Calculated properties

* As4Se5 (space group P21/m), on the lattice of As4S5: HSE12s calculated lowest direct band-gap energy E_dir 2.153 eV
* hawleyite (CdS), +2.25% shear strain between [110] and [001]: r²SCAN calculated lowest direct band-gap energy E_dir 1.496 eV; vs lab value: unstrained CdS (sphalerite, F-43m): band gap = 2.42 eV (298 K)
* C2H6Zn (space group P21/c): evGW0@r²SCAN calculated lowest direct band-gap energy E_dir 7.150 eV
* GeCN2 (space group P63/mmc): r²SCAN0 calculated lowest direct band-gap energy E_dir 2.701 eV
* C6H4ClNO (space group P21), -1% biaxial strain in the (100) plane: rev-vdW-DF2 calculated lowest direct band-gap energy E_dir 0.678 eV
* BiAsSe3 (space group R3m): HISS+SOC calculated lowest direct band-gap energy E_dir 0.694 eV
* AlInCr2O8 (space group P-3m1), on the lattice of ScInCr2O8: DSH calculated lowest direct band-gap energy E_dir 3.517 eV
* Bi4As2Se3 (space group P-3m1), +1.5% uniaxial strain along [1-100]: GAM calculated lowest direct band-gap energy E_dir 0.443 eV